DFT results

Within HSE06 on r²SCAN+rVV10 geometries, cation-deficient rocksalt Zn0.67Mg0.33O with 2.08% Sn and 2.08% compensating vacancies on the cation sublattice (zero external stress, random alloy modelled by one Zn30Mg16SnO48 SQS) (remark: the same calculation in r2SCAN+rVV10 missed its lab check) is found to have an energy above the wurtzite phase of 73.1 meV per formula unit.

Within r²SCAN+rVV10//rev-vdW-DF2, H2 adsorbed on a (0001) ruthenium surface already carrying 2.5 ethylcyclopentadienyl ligands per square nanometer (1.59 nm² surface supercell) (remark: the same calculation in rev-vdW-DF2 missed its lab check on clean surfaces; an adsorbed state may be short-lived; only a state on top of the layer, and a chemisorbed one may have been missed) is found to have an E_ads (negative if bound) of -0.11 eV.

Within HSE06 ΔSCF on r²SCAN+rVV10 geometries, an O atom (bonded to C, and to Zr of the surface; accepting an H bond from O) of intact adsorbed hexafluoroacetylacetone (enol) on bare m-ZrO2(-111) surface (coverage 0.75 × 10¹⁴ cm⁻²) (remark: not checked against measurements; at best metastable, as a reacted form is lower) is found to have a core-level O 1s binding-energy shift (relative to O bonded to C in gaseous Hhfac) of -2.49 eV.

A pair made of boron incorporated on the silicon sublattice and gallium incorporated on the silicon sublattice (B_Si–Ga_Si) in α-quartz silica (charge -1, spin 1/2, about C1 symmetry, nucleus: O with 1 B at 1.53 Å and 1 Ga at 1.91 Å, with the most spin) was studied in PBEsol on HSE06 geometries, where its a_iso(¹⁷O) equals -27.7 MHz, its ¹⁷O anisotropic HFCC A_aniso (A∥ = A_iso + 2A_aniso) equals -104 MHz, its ¹⁷O NQCC equals -9.35 MHz and its site spin magnetisation (Voronoi-cell integration) equals 0.694 electrons.